Simulation summary

Compound, Symmetry, Case, Theory, "Near-Fermi-level density of states (DOS, window half-width ≈ 0.4 eV) [states/eV per atom]"
AgS2SeY4, P2/m, "Br on the S site (BrS) (site 2 of 2), site fraction 1/8", r²SCAN+SOC, 0.512
famatinite-type Cu3SbSe4, -, -, r²SCAN+SOC, 0.335